DFT results

compound; space group; theory; formation enthalpy [eV atom⁻¹]
Mg4Rh7Ge6; #229; r²SCAN; -0.59
Nb2Ru3Zn2; #12; r²SCAN; -0.24